Relaxed structures from a DFT study of interstitial Ga near the interface of amorphous HfO2 on amorphous InGaZn4O7

They can include metastable forms and reference structures, such as a clean host or a free molecule. Learned potentials proposed many of the starting structures, and made any amorphous part.

A periodic cell (Ga12Hf40In11O157Zn44, charge +1), relaxed in r2SCAN:
264
Lattice="11 0 0 0 11 0 0 0 26.5684" pbc="T T T"
O 4.408 8.568 0.094
O 0.017 7.039 0.582
O 2.97 6.424 0.689
In 1.473 2.429 0.873
Zn 7.416 7.058 1.043
O 6.774 8.935 0.986
O 9.805 9.466 1.11
Zn 0.22 10.736 1.136
O 6.182 5.538 1.287
Zn 5.899 1.817 1.487
O 1.315 4.4 1.503
Zn 2.88 8.31 1.478
O 1.933 9.93 1.515
O 5.204 10.983 1.542
In 8.03 10.422 1.746
Zn 4.452 5.969 2.01
O 10.871 1.548 2.056
Zn 3.355 0.025 2.23
Zn 10.197 7.856 2.238
O 7.803 1.406 2.273
O 2.647 1.822 2.51
O 5.384 3.277 2.586
Zn 5.599 9.035 2.623
O 8.895 4.089 2.707
Zn 6.934 4.387 2.698
O 8.439 7.179 2.734
Ga 9.296 2.33 2.793
O 4.239 7.761 2.894
Zn 1.465 5.154 3.231
O 3.448 5.398 3.631
Zn 0.987 1.839 3.74
O 0.13 6.503 3.669
O 7.056 9.928 3.666
In 3.732 3.208 3.766
O 10.248 9.157 4.023
O 4.033 10.526 4.04
In 9.029 5.716 4.135
Zn 5.799 0.239 4.428
O 9.953 1.854 4.536
O 1.718 3.513 4.463
O 7.075 4.889 4.627
O 2.198 8.347 4.589
Ga 3.6 7.01 4.653
Zn 8.268 8.805 4.691
Ga 0.419 7.934 4.812
Zn 10.196 10.936 4.787
O 5.042 2.053 5.039
O 1.301 0.3 5.11
Ga 2.753 10.016 5.193
Zn 6.378 3.364 5.487
O 8.274 7.188 5.704
O 5.054 7.385 5.72
Zn 1.048 4.697 5.928
O 10.048 4.963 5.867
Zn 9.57 3.071 6.116
Zn 6.522 6.143 6.111
O 8.891 10.358 6.138
O 2.402 6.095 6.254
O 6.018 10.844 6.412
O 0.112 7.908 6.618
Ga 1.201 1.37 6.654
O 7.777 2.417 6.734
Zn 4.689 1.311 6.787
Zn 5.36 8.981 6.766
O 0.47 3.011 6.935
O 5.349 4.498 6.88
O 3.304 9.491 6.909
Ga 7.699 0.506 6.961
O 2.865 1.139 7.41
In 9.467 6.567 7.353
Zn 10.252 9.556 7.42
Zn 3.713 5.297 7.491
Zn 1.995 7.668 7.58
O 0.079 0.334 7.695
O 7.625 5.528 7.983
In 6.585 3.663 8.427
O 6.353 8.349 8.359
O 5.242 2.026 8.515
Ga 2.67 10.473 8.481
Zn 0.648 3.891 8.733
O 10.697 5.574 8.745
O 7.713 0.285 8.769
O 3.484 6.92 8.846
O 9.407 8.389 8.772
O 1.428 9.128 8.829
O 2.611 4.16 8.882
Zn 3.323 2.373 9.213
Ga 0.232 0.939 9.443
Zn 4.64 8.371 9.465
Zn 5.748 0.559 9.648
In 6.739 6.472 9.617
O 4.197 10.264 9.605
O 2.037 0.797 9.833
O 10.665 2.611 9.814
In 7.717 9.356 9.809
O 5.34 4.91 10.023
In 10.952 8.958 10.346
Zn 8.274 1.376 10.431
O 7.369 3.139 10.412
In 3.286 5.527 10.447
O 10.103 10.892 10.39
Ga 10.285 5.932 10.475
O 8.434 6.138 10.885
O 6.053 8.011 10.867
O 4.081 2.109 11.039
O 0.556 7.116 11.077
O 6.913 10.997 11.107
Zn 5.577 3.373 11.362
In 3.32 0.003 11.533
O 8.943 8.879 11.512
Zn 8.415 4.286 11.644
O 10.414 4.566 11.73
Zn 10.766 2.644 11.772
O 1.579 9.803 11.921
O 2.281 4.609 12.068
O 3.713 6.899 12.098
Zn 2.075 7.968 12.18
Zn 9.395 10.649 12.248
O 9.08 1.621 12.296
Zn 2.746 2.688 12.387
Zn 8.293 7.399 12.553
Ga 5.164 7.964 12.58
O 4.701 9.753 12.585
Zn 6.367 10.796 12.947
O 1.022 1.836 12.959
Zn 0.566 5.467 13.066
O 5.14 4.027 13.159
O 6.54 7.035 13.422
O 3.704 0.956 13.458
O 8.175 4.124 13.568
Zn 3.487 5.148 13.593
Zn 1.036 10.882 13.682
O 6.536 1.63 13.78
O 1.385 7.135 13.779
Ga 8.265 2.292 13.865
O 9.545 6.682 13.883
O 10.202 9.992 13.872
Zn 6.473 5.096 13.984
Zn 10.74 8.143 14.321
O 7.155 9.597 14.277
O 2.953 3.231 14.385
O 10.931 4.287 14.629
Zn 4.069 10.277 14.597
Hf 4.801 2.253 14.669
O 4.508 8.224 14.72
O 2.173 9.74 14.877
Hf 1.135 2.711 14.963
O 9.31 1.544 15.182
Hf 9.278 5.271 15.336
O 3.114 5.776 15.418
Hf 2.57 7.729 15.42
Hf 8.732 10.346 15.359
Hf 6.503 7.857 15.519
O 0.969 0.879 15.591
O 7.263 5.909 15.612
O 4.752 0.702 16.013
O 5.116 3.785 16.028
O 8.455 8.364 16.115
O 8.194 3.772 16.232
O 0.633 7.957 16.154
O 7.517 0.487 16.527
O 10.233 10.016 16.609
O 1.831 3.332 16.793
Hf 1.298 10.294 16.845
O 5.377 6.578 17.012
O 5.861 9.115 16.997
Hf 3.392 4.648 17.092
O 9.801 6.035 17.127
Hf 8.725 2.079 17.22
O 2.889 8.788 17.194
Hf 6.601 4.739 17.37
Hf 10.081 8.048 17.45
Hf 5.836 0.078 17.644
O 1.957 0.704 18.06
O 10.239 3.52 18.08
Hf 4.459 7.931 18.18
O 10.167 1.039 18.272
O 2.969 6.232 18.294
O 7.261 2.904 18.351
Hf 0.921 2.312 18.481
O 4.887 4.282 18.485
O 0.309 9.415 18.624
O 7.676 5.853 18.761
O 8.741 8.683 18.927
O 7.514 0.325 18.987
O 4.749 9.873 18.973
O 5.07 1.492 19.178
O 2.317 3.799 19.203
Hf 9.565 5.119 19.186
O 0.297 6.854 19.296
Hf 9.374 10.632 19.541
O 5.617 7.414 19.829
Hf 4.18 3.228 20.055
Hf 1.84 5.671 20.062
Hf 7.231 2.005 20.303
Hf 7.643 7.665 20.259
Hf 1.096 8.774 20.317
O 8.648 3.66 20.436
O 0.67 1.983 20.492
O 2.394 10.329 20.52
Hf 4.343 10.984 20.532
O 2.774 7.573 20.59
O 10.964 4.668 20.71
O 9.012 1.149 20.836
O 8.993 6.427 20.922
O 10.88 10.323 21.038
O 5.893 3.419 21.076
O 3.343 1.675 21.199
O 3.573 4.993 21.173
O 8.325 9.536 21.303
O 6.163 0.524 21.394
Hf 10.092 2.759 21.534
Hf 4.663 7.374 21.65
Hf 1.598 0.708 21.849
O 4.687 9.458 21.912
O 0.02 7.984 21.994
O 6.674 8 22.166
O 1.414 5.938 22.293
Hf 10.188 5.926 22.496
O 5.742 5.882 22.602
O 7.738 2.437 22.689
Hf 6.554 10.053 22.662
Hf 9.894 9.716 22.755
O 10.847 1.156 22.928
Hf 6.497 4.059 22.926
O 1.702 3.225 22.964
O 1.733 9.724 22.967
Hf 2.915 4.664 23.108
O 10.277 3.941 23.195
O 8.216 5.386 23.366
O 3.577 7.243 23.374
Hf 1.553 7.725 23.44
O 4.601 3.483 23.634
O 8.982 7.951 23.562
O 8.298 10.768 23.672
O 2.359 0.984 23.803
Hf 7.135 6.995 24.017
O 5.688 0.585 24.237
O 0.036 6.598 24.427
Hf 0.503 2.432 24.497
Hf 7.683 1.614 24.588
O 6.357 8.997 24.604
O 10.883 9.451 24.614
Hf 4.04 1.889 24.85
Zn 9.13 4.182 24.915
O 2.499 5.57 24.893
O 7.163 3.602 24.964
Hf 1.821 10.396 24.984
O 9.487 2.073 25.07
O 5.62 6.13 25.214
O 2.193 8.377 25.273
Ga 8.157 9.745 25.411
Hf 3.879 7.066 25.49
O 2.371 2.867 25.627
Hf 9.931 7.898 25.633
O 3.604 0.039 25.813
O 10.952 4.053 25.762
O 8.28 6.74 25.841
O 0.755 0.806 26.037
Hf 5.421 10.206 26.178
O 7.342 0.259 26.263
Zn 5.913 4.397 26.269
O 5.166 2.546 26.366
Hf 1.125 5.538 26.434

A periodic cell (Ga12Hf40In11O157Zn44, charge +2, net moment 1 μB), relaxed in r2SCAN:
264
Lattice="11 0 0 0 11 0 0 0 26.5684" pbc="T T T"
O 4.404 8.618 0.019
O 10.923 7.106 0.515
O 2.933 6.441 0.673
In 1.363 2.415 0.937
O 9.755 9.874 0.914
O 6.751 8.951 0.988
Zn 7.328 7.093 1.128
O 6.197 5.529 1.302
O 1.993 9.974 1.294
O 5.331 0.044 1.439
Zn 5.866 1.912 1.507
O 1.217 4.428 1.475
Zn 2.964 8.338 1.481
In 7.892 10.5 1.774
Zn 4.44 5.915 1.997
Zn 3.452 0.106 2.064
O 10.828 1.474 2.146
Zn 0.298 10.406 2.052
Zn 10.171 7.7 2.186
O 7.762 1.495 2.303
O 2.625 1.821 2.507
O 5.35 3.34 2.632
O 8.915 4.13 2.734
Zn 6.942 4.389 2.733
Zn 5.543 9.095 2.661
O 8.426 7.252 2.753
O 4.271 7.731 2.845
Ga 9.27 2.359 2.883
Zn 1.443 5.177 3.212
O 3.414 5.415 3.612
O 0.115 6.559 3.623
O 10.585 9.377 3.666
O 7.006 9.975 3.689
Zn 0.97 1.879 3.803
In 3.698 3.228 3.801
O 4.059 10.519 3.903
In 9.003 5.759 4.174
Zn 5.763 0.326 4.433
O 1.678 3.567 4.443
O 2.261 8.381 4.514
O 9.935 1.885 4.603
O 7.069 4.915 4.648
Ga 3.619 7.008 4.648
Ga 0.47 8.032 4.697
Zn 10.195 10.956 4.824
Zn 7.994 8.875 4.884
O 1.331 0.326 5.11
O 5.007 2.079 5.063
Ga 2.805 10.056 5.135
Zn 6.371 3.381 5.507
O 8.262 7.228 5.703
O 5.098 7.425 5.664
Zn 1.05 4.752 5.938
O 10.054 5.018 5.876
O 8.881 10.317 6.089
Zn 9.576 3.123 6.172
O 2.426 6.142 6.237
Zn 6.504 6.14 6.164
O 6.033 10.859 6.392
O 0.094 7.985 6.48
Ga 1.208 1.41 6.66
O 7.778 2.435 6.74
Zn 4.702 1.327 6.82
Zn 5.348 8.996 6.776
Ga 7.717 0.524 6.945
O 0.496 3.064 6.934
O 5.336 4.509 6.893
O 3.331 9.529 6.858
O 2.866 1.157 7.417
In 9.48 6.614 7.353
Zn 10.341 9.582 7.427
Zn 3.699 5.302 7.513
Zn 2.008 7.696 7.531
O 0.007 0.419 7.657
O 7.628 5.547 7.96
O 6.367 8.354 8.342
In 6.593 3.667 8.436
O 5.243 2.03 8.543
Ga 2.682 10.489 8.457
O 7.731 0.284 8.747
Zn 0.651 3.912 8.744
O 10.711 5.603 8.734
O 9.443 8.405 8.739
O 1.376 9.175 8.719
O 3.468 6.942 8.845
O 2.615 4.172 8.893
Zn 3.317 2.38 9.227
Ga 0.221 0.959 9.426
Zn 4.655 8.37 9.45
Zn 5.76 0.542 9.638
In 6.746 6.466 9.616
O 4.191 10.259 9.592
O 2.025 0.788 9.82
O 10.673 2.63 9.828
In 7.745 9.355 9.782
O 5.338 4.915 10.034
In 10.979 8.967 10.335
Zn 8.278 1.383 10.415
O 7.371 3.143 10.424
O 10.108 10.891 10.371
In 3.281 5.537 10.453
Ga 10.305 5.939 10.473
O 8.449 6.138 10.877
O 6.063 8.015 10.854
O 0.595 7.122 11.041
O 4.062 2.105 11.055
O 6.93 10.987 11.093
Zn 5.569 3.367 11.356
In 3.32 0.004 11.524
O 8.962 8.871 11.496
Zn 8.433 4.286 11.636
O 10.428 4.575 11.735
Zn 10.782 2.645 11.783
O 1.583 9.799 11.908
O 2.286 4.604 12.088
O 3.721 6.886 12.119
Zn 2.086 7.963 12.165
Zn 9.4 10.645 12.227
O 9.092 1.617 12.283
Zn 2.741 2.685 12.41
Zn 8.293 7.396 12.532
Ga 5.175 7.964 12.549
O 4.695 9.747 12.583
Zn 6.37 10.779 12.926
O 1.016 1.835 13.005
Zn 0.595 5.444 13.068
O 5.146 4.006 13.168
O 6.537 7.035 13.415
O 3.7 0.949 13.472
O 8.191 4.116 13.572
Zn 3.509 5.144 13.596
Zn 1.031 10.89 13.682
O 6.538 1.607 13.776
Ga 8.261 2.278 13.835
O 1.372 7.139 13.76
O 9.531 6.678 13.877
O 10.2 10 13.868
Zn 6.482 5.092 13.958
Zn 10.727 8.144 14.28
O 7.129 9.589 14.285
O 2.966 3.228 14.417
Zn 4.071 10.272 14.597
Hf 4.808 2.23 14.669
O 10.948 4.286 14.652
O 4.498 8.231 14.742
O 2.16 9.766 14.888
Hf 1.153 2.716 15.003
O 9.278 1.522 15.17
Hf 9.274 5.262 15.312
Hf 8.715 10.34 15.347
O 3.103 5.78 15.421
Hf 2.555 7.733 15.386
Hf 6.489 7.838 15.506
O 7.251 5.891 15.607
O 0.943 0.904 15.673
O 4.764 0.689 16.029
O 5.129 3.772 16.031
O 0.616 7.967 16.125
O 8.446 8.343 16.086
O 8.203 3.77 16.247
O 7.529 0.448 16.571
O 10.203 10.016 16.619
O 1.873 3.312 16.846
Hf 1.273 10.268 16.851
O 5.349 6.522 17.01
O 5.862 9.072 17.024
Hf 3.414 4.646 17.078
O 9.796 6.011 17.122
Hf 8.743 2.06 17.191
O 2.858 8.739 17.19
Hf 6.589 4.687 17.346
Hf 10.051 8.027 17.401
Hf 5.826 0.037 17.664
O 1.946 0.626 18.138
O 10.273 3.488 18.058
Hf 4.442 7.905 18.157
O 10.14 1.017 18.307
O 7.238 2.813 18.317
O 2.964 6.183 18.341
Hf 0.928 2.256 18.509
O 4.88 4.224 18.497
O 0.286 9.353 18.618
O 7.674 5.814 18.759
O 8.723 8.616 18.89
O 7.454 0.208 19.039
O 4.683 9.848 18.98
O 5.085 1.45 19.241
Hf 9.58 5.068 19.155
O 2.298 3.728 19.292
O 0.297 6.782 19.338
Hf 9.345 10.564 19.523
O 5.577 7.346 19.803
Hf 4.174 3.176 20.068
Hf 1.849 5.619 20.073
Hf 7.632 7.539 20.171
Hf 7.193 1.936 20.282
Hf 1.035 8.703 20.32
O 8.632 3.591 20.364
O 0.635 1.94 20.534
Hf 4.344 10.919 20.59
O 10.931 4.609 20.742
O 2.718 7.525 20.663
O 2.394 10.206 20.732
O 8.966 1.071 20.835
O 8.992 6.342 20.905
O 10.873 10.303 21.016
O 5.89 3.375 21.111
O 3.32 1.613 21.218
O 3.601 4.993 21.19
O 8.372 9.442 21.274
O 6.151 0.47 21.475
Hf 10.007 2.684 21.53
Hf 4.66 7.309 21.629
Hf 1.568 0.679 21.882
O 4.75 9.354 21.886
O 10.967 7.919 22.005
O 6.733 7.837 22.076
O 1.399 5.866 22.322
Hf 10.222 5.835 22.408
Hf 6.706 9.878 22.569
O 7.834 2.491 22.663
O 5.667 5.834 22.698
Hf 9.909 9.819 22.783
Hf 6.504 4.048 22.936
O 10.816 1.149 22.959
O 1.786 3.209 23.005
Hf 2.994 4.664 23.127
O 10.275 3.854 23.218
O 1.315 9.716 23.202
O 8.254 5.447 23.404
O 3.557 7.26 23.385
Hf 1.549 7.671 23.416
O 8.283 10.862 23.464
O 4.629 3.431 23.671
O 8.878 8.178 23.702
O 2.323 0.913 23.877
Hf 7.075 7.035 24.056
O 10.956 6.688 24.43
O 6.2 8.919 24.44
O 5.744 0.669 24.453
Hf 7.628 1.498 24.476
Hf 0.55 2.478 24.463
Zn 9.1 4.192 24.877
O 2.443 5.583 24.876
O 10.464 9.841 24.927
Hf 4.017 1.889 24.951
O 7.217 3.546 24.962
O 9.501 1.855 25.216
Hf 1.837 10.396 25.2
O 5.585 6.122 25.261
O 2.034 8.343 25.292
Hf 3.859 7.091 25.489
Hf 9.826 7.967 25.546
O 2.307 2.833 25.688
O 10.888 4.079 25.722
O 3.672 0.011 25.828
O 8.164 6.976 25.894
Ga 9.751 0.196 26.064
O 0.642 0.846 26.078
Hf 5.648 10.13 26.075
O 7.711 0.161 26.192
Zn 5.943 4.41 26.264
O 5.085 2.663 26.431
Hf 1.075 5.577 26.421

A periodic cell (Ga12Hf40In11O157Zn44, charge +2, net moment 1 μB), relaxed in r2SCAN:
264
Lattice="11 0 0 0 11 0 0 0 26.5684" pbc="T T T"
O 2.987 6.415 0.639
O 0.036 7.008 0.612
In 1.516 2.431 0.877
O 6.706 8.947 0.967
O 9.743 9.44 1.04
Zn 7.385 7.096 1.085
Zn 0.132 10.763 1.137
O 6.184 5.565 1.318
Zn 2.856 8.322 1.442
O 1.895 9.953 1.35
O 5.235 0.043 1.533
Zn 5.866 1.888 1.528
O 1.327 4.399 1.479
In 7.976 10.435 1.717
Zn 4.433 5.963 2.007
O 10.867 1.552 2.055
Zn 3.338 0.018 2.155
O 7.794 1.429 2.245
Zn 10.177 7.861 2.248
O 2.656 1.814 2.509
O 5.385 3.325 2.654
O 8.905 4.107 2.703
Zn 6.947 4.417 2.718
Zn 5.57 9.037 2.657
Ga 9.287 2.342 2.785
O 8.418 7.211 2.767
O 4.193 7.771 2.841
Zn 1.437 5.156 3.217
O 3.418 5.408 3.616
O 7.04 9.933 3.648
Zn 0.975 1.835 3.74
O 0.116 6.51 3.661
In 3.712 3.217 3.791
O 10.258 9.168 3.98
O 4.021 10.501 3.97
In 9.031 5.72 4.15
Zn 5.772 0.243 4.417
O 1.695 3.52 4.443
O 9.941 1.857 4.527
O 7.093 4.881 4.648
Ga 3.576 7.006 4.649
O 2.189 8.352 4.564
Zn 8.257 8.79 4.657
Ga 0.412 7.944 4.803
Zn 10.185 10.939 4.775
O 5.016 2.042 5.044
O 1.304 0.301 5.096
Ga 2.759 10.018 5.168
Zn 6.365 3.353 5.478
O 8.277 7.193 5.703
O 5.063 7.394 5.663
Zn 1.047 4.697 5.93
O 10.054 4.962 5.871
Zn 9.565 3.069 6.115
Zn 6.518 6.143 6.111
O 8.887 10.348 6.116
O 2.407 6.097 6.242
O 6.016 10.836 6.391
O 0.11 7.912 6.605
Ga 1.199 1.359 6.651
O 7.772 2.408 6.724
Zn 5.365 8.969 6.747
Zn 4.691 1.296 6.796
Ga 7.697 0.495 6.946
O 0.473 3.004 6.925
O 5.345 4.496 6.872
O 3.315 9.496 6.88
O 2.863 1.132 7.406
In 9.468 6.564 7.353
Zn 10.241 9.555 7.407
Zn 3.711 5.286 7.492
Zn 1.99 7.658 7.576
O 0.075 0.326 7.688
O 7.629 5.515 7.972
O 6.357 8.331 8.337
In 6.589 3.651 8.416
O 5.244 2.018 8.517
Ga 2.68 10.465 8.469
Zn 0.65 3.88 8.727
O 10.708 5.57 8.736
O 7.714 0.269 8.754
O 3.487 6.908 8.837
O 9.412 8.381 8.764
O 1.442 9.119 8.818
O 2.615 4.151 8.879
Zn 3.324 2.363 9.215
Ga 0.241 0.927 9.437
Zn 4.648 8.36 9.44
Zn 5.76 0.547 9.641
In 6.748 6.457 9.607
O 4.207 10.253 9.593
O 2.046 0.783 9.829
O 10.678 2.599 9.814
In 7.723 9.344 9.799
O 5.349 4.898 10.021
In 10.961 8.947 10.332
Zn 8.289 1.361 10.42
O 7.379 3.123 10.404
In 3.296 5.516 10.443
O 10.11 10.881 10.383
Ga 10.3 5.919 10.469
O 6.067 8.004 10.847
O 8.445 6.123 10.876
O 4.086 2.096 11.04
O 0.569 7.108 11.067
O 6.926 10.986 11.1
Zn 5.587 3.358 11.354
O 8.955 8.87 11.505
In 3.334 10.991 11.525
Zn 8.433 4.266 11.627
O 10.431 4.553 11.725
Zn 10.785 2.629 11.771
O 1.593 9.795 11.919
O 2.297 4.598 12.07
O 3.728 6.888 12.096
Zn 2.087 7.958 12.163
Zn 9.411 10.635 12.245
O 9.097 1.608 12.29
Zn 2.76 2.676 12.391
Zn 8.309 7.385 12.534
Ga 5.182 7.956 12.552
O 4.716 9.742 12.581
Zn 6.385 10.782 12.941
O 1.036 1.821 12.973
Zn 0.592 5.45 13.054
O 5.158 4.012 13.158
O 6.553 7.037 13.411
O 3.725 0.945 13.462
O 8.197 4.112 13.559
Zn 3.506 5.135 13.594
Zn 1.051 10.872 13.677
O 6.553 1.615 13.781
O 1.398 7.126 13.767
Ga 8.28 2.278 13.852
O 9.556 6.673 13.869
O 10.217 9.987 13.88
Zn 6.494 5.095 13.954
Zn 10.752 8.132 14.301
O 7.165 9.596 14.291
O 2.973 3.223 14.389
O 10.955 4.277 14.629
Zn 4.088 10.269 14.594
Hf 4.819 2.239 14.665
O 4.523 8.225 14.734
O 2.186 9.748 14.879
Hf 1.155 2.699 14.97
O 9.317 1.532 15.179
Hf 9.292 5.257 15.308
O 3.127 5.771 15.425
Hf 2.585 7.725 15.395
Hf 8.75 10.335 15.367
Hf 6.521 7.851 15.507
O 0.972 0.882 15.636
O 7.274 5.898 15.594
O 4.776 0.697 16.023
O 5.134 3.779 16.034
O 0.645 7.96 16.139
O 8.475 8.348 16.109
O 8.209 3.767 16.228
O 7.545 0.47 16.556
O 10.239 10.01 16.642
O 1.869 3.305 16.802
Hf 1.311 10.267 16.845
O 5.399 6.561 17.01
O 5.888 9.101 17.014
Hf 3.411 4.638 17.089
O 9.809 6.015 17.109
Hf 8.755 2.074 17.205
O 2.902 8.759 17.182
Hf 6.61 4.721 17.342
Hf 10.098 8.024 17.438
Hf 5.85 0.065 17.651
O 1.976 0.648 18.105
O 10.278 3.503 18.059
Hf 4.482 7.931 18.159
O 10.169 1.029 18.3
O 7.279 2.881 18.337
O 2.989 6.218 18.322
Hf 0.947 2.27 18.479
O 4.907 4.275 18.485
O 0.356 9.349 18.63
O 7.701 5.855 18.765
O 8.758 8.651 18.925
O 7.502 0.285 19.023
O 4.73 9.873 18.98
O 5.104 1.482 19.205
O 2.333 3.775 19.202
Hf 9.614 5.1 19.15
O 0.278 6.774 19.288
Hf 9.366 10.605 19.55
O 5.598 7.378 19.824
Hf 4.192 3.213 20.043
Hf 1.863 5.654 20.039
Hf 7.654 7.558 20.183
Hf 7.236 2.003 20.29
O 8.675 3.63 20.411
Hf 1.092 8.779 20.355
O 0.678 1.958 20.496
Hf 4.379 10.975 20.565
O 10.98 4.624 20.713
O 2.743 7.54 20.663
O 2.438 10.284 20.692
O 8.998 1.126 20.861
O 9.013 6.371 20.914
O 10.908 10.348 21.011
O 5.907 3.435 21.071
O 3.368 1.674 21.201
O 3.544 4.922 21.221
O 8.401 9.536 21.313
O 6.193 0.524 21.437
Hf 10.091 2.721 21.516
Hf 4.678 7.37 21.664
Hf 1.624 0.751 21.9
O 4.809 9.423 21.882
O 10.97 7.962 22.017
O 6.756 7.899 22.112
O 1.406 5.882 22.3
Hf 10.236 5.841 22.421
Hf 6.742 9.954 22.518
O 7.731 2.477 22.712
O 5.684 5.892 22.694
Hf 10.056 9.857 22.83
O 1.621 3.06 22.901
Hf 6.443 4.07 22.925
O 10.815 1.082 22.979
Hf 2.825 4.522 23.101
O 1.404 9.729 23.085
O 10.246 3.901 23.187
O 8.258 5.482 23.387
O 3.6 7.448 23.399
Hf 1.553 7.669 23.432
O 4.563 3.465 23.625
O 8.311 10.861 23.653
O 2.454 0.869 23.829
O 8.86 8.287 23.782
Hf 7.131 7.015 24.065
O 5.665 0.716 24.439
O 10.953 6.674 24.391
Hf 0.395 2.453 24.543
Hf 7.641 1.66 24.587
O 6.391 9.07 24.551
O 2.444 5.651 24.777
Hf 4.015 1.91 24.923
Zn 9.077 4.253 24.91
O 10.696 9.694 24.872
O 7.11 3.659 24.959
O 9.435 2.128 25.137
Hf 1.782 10.406 25.106
Ga 8.117 9.754 25.221
O 5.625 6.211 25.272
O 2.03 8.354 25.298
Hf 3.861 7.105 25.458
O 2.285 2.977 25.557
O 10.886 4.139 25.721
Hf 9.981 7.949 25.704
O 8.275 6.862 25.886
O 3.561 0.132 25.95
O 0.74 0.899 26.068
O 7.435 0.197 26.242
Hf 5.419 10.273 26.186
Zn 5.886 4.452 26.301
Hf 1.14 5.533 26.416
O 5.062 2.676 26.459
O 4.333 8.653 26.559
